Computed values

crystal, method, remark, result
PtTe2/WTe2 vdW heterojunction, r²SCAN+rVV10 with HSE06 band edges, -, electron barrier from the lower sheet into the upper -0.226 eV
hexagonal zinc metatitanate, r²SCAN+rVV10, -, magnetic moment 0.00 μB/atom
Pd(111)/MgMoO4(110) interface, r²SCAN+rVV10, this method failed a lab check: work of separation, work of separation 0.733 J/m²
PbS(100)/MgO(100) interface, r²SCAN+rVV10, -, work of separation 0.507 J/m²; shortest distance across 2.97 Å; interface dipole -0.195 eV
NbC(100) contact on HoAuSn(110), r²SCAN+rVV10 with HSE06 band edges, this method failed a lab check: a barrier's change between two metals on one substrate; 4f levels left out, electron barrier 0.0689 eV; hole barrier -0.0287 eV
RuAl(110)/Ag2F(01-11) interface, r²SCAN+rVV10, -, work of separation 2.20 J/m²; shortest distance across 1.82 Å; contact potential 0.108 eV
Zr5Al3C(0001)/Re(0001) interface, r²SCAN+rVV10, -, work of separation 4.30 J/m²; shortest distance across 2.54 Å; contact potential -0.855 eV
MgTiO3(01-12)/HfSe3(001) interface, r²SCAN+rVV10, -, work of separation 0.376 J/m²; shortest distance across 3.03 Å; interface dipole 0.383 eV
Mo0.5W0.5S2 on PtSeS, r²SCAN+rVV10, -, binding energy 16.0 meV/Å²; spacing 3.36 Å; interface dipole -0.0340 eV
V/InAs(100) interface, r²SCAN with HSE06 band edges, this method failed a lab check: a barrier's change between two contacts on one III–V crystal; this method failed a lab check: a barrier's change between two nitrides or other such compounds on Si or Ge, electron barrier -0.376 eV; hole barrier 0.625 eV
HfTe2(0001)/ZnTiO3(0001) interface, r²SCAN+rVV10, this method failed a lab check: work of separation, work of separation 0.447 J/m²
SrO-terminated SrTiO3(001) covered by Pd(111), r²SCAN+rVV10, this method failed a lab check: a work of adhesion's change between two substrates, work of separation 1.03 J/m²; work of adhesion (at most twice the metal's surface energy) 1.03 J/m²; contact angle 117 degrees